bare RuAl (110) substrate, N atom (bonded to N, and to Ru of the surface) of intact adsorbed N2O, coverage 1.00 per nm² by r2SCAN ΔSCF on r2SCAN+rVV10 geometries (remark: not checked against measurements; at best metastable, as a reacted form is lower) => N 1s core-level shift (CLS) in binding energy from N bonded to N in the free N2O molecule, after addition of the adsorbate-free work function -6.13 eV, initial-state N 1s CLS vs N bonded to N in N2O(g), with the adsorbate-free surface work function Φ added -0.61 eV, N 1s binding-energy shift due to final-state effects (relative to N bonded to N in N2O gas, with the adsorbate-free surface's work function added) -5.52 eV
hydroxylated monoclinic HfO2(-111) surface (2.3 terminal OH/nm², 2.3 bridging OH/nm²), N atom (bonded to N and O) of intact adsorbed N2O, coverage 0.76 per nm² by r2SCAN ΔSCF on r2SCAN+rVV10 geometries (remark: not checked against measurements; less sure, as electrons probably drifted into a level that the hole pulls down) => core-level N 1s binding-energy shift (relative to N bonded to N and O in gaseous N2O) -1.58 eV, final-state (screening) part of the N 1s shift (relative to N bonded to N and O in gaseous N2O) -2.05 eV
a-InGaZnO4 with OH coverage of 6.9 nm⁻², N atom (in C10H31N5Ta; bonded to H, 2 C and Ta; donating an H bond to O) of reacted Ta(NMe2)5 (turned into C10H31N5Ta (with H from the slab, on Ga and O)), coverage 0.86 per nm² by PBEsol ΔSCF on r2SCAN+rVV10 geometries (remark: not checked against measurements; one small patch, and a learned potential made the glass; the surface is metastable, as it has a lower form; other products may be lower) => core-level N 1s binding-energy shift (relative to N bonded to 2 C and Ta in gaseous Ta(NMe2)5, the mean over its unlike such atoms) 0.87 eV
0.25 ML O(fcc)/Ir(111)-(2×2), N atom (bonded to N and O) of intact adsorbed N2O, coverage 0.98 per nm² by r2SCAN ΔSCF on r2SCAN+rVV10 geometries (remark: not checked against measurements; at best metastable, as a reacted form is lower) => core-level N 1s binding-energy shift (relative to N bonded to N and O in gaseous N2O, after adding the adsorbate-free surface's work function) -3.86 eV, initial-state part of the N 1s shift (relative to N bonded to N and O in gaseous N2O, after adding the adsorbate-free surface's work function) 1.06 eV, final-state (screening) part of the N 1s shift (relative to N bonded to N and O in gaseous N2O, after adding the adsorbate-free surface's work function) -4.92 eV
bare Si(100) in the p(2×2) buckled-dimer reconstruction, N atom (bonded to 2 C and Zr; one of 2 alike) of intact adsorbed Zr(NMe2)4, coverage 0.85 per nm² by HSE06 ΔSCF on r2SCAN+rVV10 geometries (remark: not checked against measurements) => binding-energy shift of the N 1s photoelectron peak relative to the N site bonded to 2 C and Zr in the gas-phase TDMAZ precursor 0.15 eV
β-Si3N4, nitrogen–silicon divacancy (Va(N)–Va(Si)), charge -1, on the N site with 3 Si at 1.73 Å and the N site with 3 Si at 1.73 to 1.74 Å, atom: N with 1 N at 1.52 Å and 2 Si at 1.72 to 1.76 Å, part of the defect by PBEsol ΔSCF on r2SCAN geometries (remark: such values missed their lab check) => N 1s core-level binding energy shift relative to the average over N sites in the perfect crystal 0.55 eV
amorphous SiO2 with 4.1 OH per nm², N atom (in C16H41HfN4; bonded to 2 C and Hf; N-C 1.45 to 1.46 Å, N-Hf 2.08 Å; one of 2 alike) of reacted Hf(NEt2)4 (turned into C16H41HfN4 (with H from the slab, on O)), coverage 0.34 per nm² by HSE06 ΔSCF on r2SCAN+rVV10 geometries (remark: not checked against measurements; one small patch, and a learned potential made the glass; the surface is metastable, as it has a lower form; other products may be lower) => core-level N 1s binding-energy shift (relative to N bonded to 2 C and Hf in gaseous Hf(NEt2)4) -0.14 eV
wurtzite GaN, Zn–H complex (Zn(Ga)–H(i)), charge 0, atom: N with 3 Ga at 1.91 to 1.95 Å and 1 Zn at 1.94 Å, 1.9 Å from the defect by HSE06 ΔSCF on r2SCAN geometries (remark: such values missed their lab check) => N 1s core-level shift (CLS) referenced to the ideal bulk crystal -0.29 eV
diamond-cubic Ge, N–N complex (N(Ge)–N(Ge)), at the measured lattice, charge 0, atom: N with 3 Ge at 1.94 Å, part of the defect by r2SCAN ΔSCF (remark: such values missed their lab check; one k-point can split like atoms by about 0.3 eV) => N 1s XPS chemical shift vs. N on the Ge site (q = -1) 0.47 eV, N 1s BE shift due to initial-state effects, relative to the N-on-Ge defect at q = -1 0.35 eV, final-state component of the N 1s CLS (vs. N_Ge with q = -1) 0.12 eV
bare TiN(100), N atom (bonded to 2 C and Zr) of intact adsorbed Zr(NMe2)4, coverage 0.86 per nm² by RPBE ΔSCF on r2SCAN+rVV10 geometries (remark: not checked against measurements; the hole is probably overscreened in this small cell; a charge-transfer final state, so the main line may lie higher) => shift in nitrogen 1s binding energy from that of nitrogen bonded to 2 C and Zr in gaseous tetrakis(dimethylamino)zirconium, after addition of the adsorbate-free surface's work function -1.56 eV
Si3N4 on (001)-oriented Si, N atom (bonded to 3 Si at 1.76 to 1.79 Å; 4.3 Å into the amorphous Si3N4 from the interface) in a stack by r2SCAN ΔSCF on HSE06 geometries (remark: atoms' shifts narrowly missed their lab check; one small model of the interface) => N 1s XPS peak shift towards higher binding energy from the average position inside the amorphous Si3N4 0.38 eV
Si3N4 on the polar faces of Al0.25Ga0.75N, N atom (bonded to 1 Si at 1.84 Å, 1 Al at 1.91 Å and 2 Ga at 1.98 to 2.06 Å; 5.1 Å from the defect's centre; 0.7 Å into the Al0.25Ga0.75N from the interface at the N face (000-1) of Al0.25Ga0.75N) at an N vacancy (charge +2; spin moment 1 μB; 1.8 Å into the amorphous Si3N4 from the interface at the N face (000-1) of Al0.25Ga0.75N) in a stack by PBEsol ΔSCF on HSE06 geometries (remark: atoms' shifts narrowly missed their lab check; one small model of the interface; the mean of any spin-split line; not converged with the cell's size) => N 1s CLS vs. the same atom with the defect absent 2.24 eV
clean Ru(0001), N atom (in H3NSi3; bonded to 3 Si, and to Ru of the surface) of reacted trisilylamine (split into H6NSi3 (on Ru) and 3 × H (on Ru)), coverage 0.99 per nm² by PBEsol ΔSCF on r2SCAN+rVV10 geometries (remark: not checked against measurements; other products may be lower) => XPS chemical shift of N 1s vs. N bonded to 3 Si in SiH3(NSi2H6)(g) (adsorbate-free surface work function added) -1.38 eV
clean Mo(110), N atom (in C8H24N4Ta; bonded to 2 C and Ta, and to Mo of the surface; one of 3 alike) of the adsorbed product of the step Ta(NMe2)5 → Ta(NMe2)4* + NMe2*, coverage 0.89 per nm² by r2SCAN ΔSCF on r2SCAN+rVV10 geometries (remark: not checked against measurements; the product may have lower forms) => N 1s binding energy shift relative to the average over inequivalent N atoms bonded to 2 C and Ta in gas-phase Ta(NMe2)5, with the work function of the adsorbate-free surface added 0.97 eV, initial-state part of the N 1s shift (relative to N bonded to 2 C and Ta in gaseous Ta(NMe2)5, the mean over its unlike such atoms, after adding the adsorbate-free surface's work function) 3.01 eV, final-state (screening) part of the N 1s shift (relative to N bonded to 2 C and Ta in gaseous Ta(NMe2)5, the mean over its unlike such atoms, after adding the adsorbate-free surface's work function) -2.04 eV
amorphous Al2O3 with a surface fluorine density of 7.2 nm⁻², N atom (bonded to 2 H and N, and to Al of the surface) of intact adsorbed N2H4, coverage 0.90 per nm² by r2SCAN ΔSCF on r2SCAN+rVV10 geometries (remark: not checked against measurements; one small patch, and a learned potential made the glass; the surface is metastable, as it has a lower form) => N 1s binding energy shift relative to N bonded to 2 H and N in gas-phase N2H4 2.37 eV, ΔBE_initial-state(N 1s) vs. N bonded to 2 H and N in N2H4(g) 3.52 eV, N 1s final-state shift vs. N with 2 H and one N as nearest neighbors in N2H4 vapor -1.15 eV
hydroxyl-covered monoclinic ZrO2(-111) with a bridging OH density of 4.5 × 10¹⁴ cm⁻², N atom (in C12H33HfN4; bonded to 2 C and Hf; one of 2 alike) of reacted Hf(NEtMe)4 (turned into C12H33HfN4 (with H from the slab, on O and Zr)), coverage 0.75 per nm² by r2SCAN ΔSCF on r2SCAN+rVV10 geometries (remark: not checked against measurements; other products may be lower) => XPS chemical shift of N 1s referenced to N bonded to 2 C and one Hf in TEMAHf vapor -0.49 eV, initial-state N 1s CLS (ref. N bound to 2 C and Hf in TEMAH gas) 0.42 eV, N 1s core-level shift (final-state part only) vs. N bonded to 2 C and Hf in gas-phase tetrakis(ethylmethylamino)hafnium -0.91 eV
bare NiAl (110) substrate, N atom (bonded to 2 H and N, and to Al of the surface) of intact adsorbed N2H4, coverage 1.08 per nm² by RPBE ΔSCF on r2SCAN+rVV10 geometries (remark: not checked against measurements) => vacuum-referenced N 1s binding-energy shift (work function of the adsorbate-free surface added) vs. gas-phase N2H4 (N bonded to 2 H and N) -0.47 eV
Al0.25Ga0.75N/GaN(0001) with the Al0.25Ga0.75N coherently strained to the substrate, N atom (bonded to 1 Al at 1.86 Å and 3 Ga at 1.96 to 1.99 Å; 2.4 Å from the defect's centre; 4.1 Å into the Al0.25Ga0.75N from the interface at the N face (000-1) of GaN) at interstitial H (charge -1; 5.4 Å into the Al0.25Ga0.75N from the interface at the N face (000-1) of GaN) in a stack by r2SCAN ΔSCF on HSE06 geometries (remark: atoms' shifts narrowly missed their lab check; one small model of the interface; the alloy is an ordered stand-in) => N 1s CLS vs. the same atom with the defect absent -0.62 eV
GaAs(110) with coadsorbed OH and H, one on each first-layer Ga and As atom, respectively, N atom (in C6H18HfN3; bonded to 2 C and Hf; accepting an H bond from O; one of 3 alike) of the adsorbed product of the step O-H* + Hf(NMe2)4 → O-Hf(NMe2)3* + HNMe2, coverage 0.74 per nm² by r2SCAN ΔSCF on r2SCAN+rVV10 geometries (remark: not checked against measurements; the surface is metastable, as it has a lower form; the product may have lower forms) => N 1s BE shift from N attached to 2 C and one Hf in TDMAHf vapor -0.58 eV, N 1s BE shift due to initial-state effects, relative to N with bonds to 2 C and Hf in Hf(NMe2)4 vapor 0.54 eV, N 1s binding-energy shift due to final-state effects, relative to nitrogen bonded to 2 C and Hf in gaseous tetrakis(dimethylamido)hafnium -1.12 eV
orthorhombic Si2N2O in #36, N–O complex (N(O)–O(N)), charge 0, atom: N with 2 Si at 1.59 to 1.63 Å, part of the defect by PBEsol ΔSCF on r2SCAN geometries (remark: such values missed their lab check) => N 1s core-level shift (CLS) referenced to the ideal bulk crystal -2.24 eV
m-ZrO2(010) with TiN(001) top and bottom electrodes and 5.5 additional O atoms per nm², N atom (bonded to 1 C at 1.34 Å and 4 Ti at 2.06 to 2.20 Å; bonded to the added C; in the electrode's outer plane) at C on O's site (0.8 Å outside the electrode's outer plane) in a stack by PBEsol ΔSCF on r2SCAN geometries (remark: atoms' shifts narrowly missed their lab check; one small model of the interface; includes a wider rearrangement of the stack; atoms move off their sites) => N 1s CLS vs. the same atom with the defect absent 1.17 eV, ΔEB^initial(N 1s) vs. the same atom without the defect 0.88 eV, final-state contribution to the N 1s core-level shift relative to the same atom without the defect 0.29 eV
cubic BN in #216, Si on the B site (Si(B)), charge +1, atom: N with 3 B at 1.57 Å and 1 Si at 1.68 Å, 1.7 Å from the defect by r2SCAN ΔSCF (remark: such values missed their lab check) => N 1s core-level shift (CLS) referenced to the ideal bulk crystal 1.03 eV, initial-state contribution to the N 1s core-level shift relative to the perfect crystal 1.00 eV, core-hole screening component of the nitrogen 1s XPS chemical shift vs. the defect-free crystal 0.03 eV
B4 ZnO, N–Si complex (N(O)–Si(Zn)), charge +1, atom: N with 1 Si at 1.69 Å and 3 Zn at 1.99 Å, part of the defect by PBEsol ΔSCF on r2SCAN geometries (remark: such values missed their lab check) => N 1s XPS chemical shift vs. N on the O site (q = -1) 1.74 eV
4H-SiC in P63mc, Cl on C's site next to N on C's site, 4H polytype, charge +2, on the C site with 4 Si at 1.88 to 1.90 Å, atom: N with 3 Si at 1.75 to 1.78 Å, part of the defect by PBEsol ΔSCF on r2SCAN geometries (remark: such values missed their lab check) => N 1s XPS chemical shift vs. N on the C site (q = +1) -1.29 eV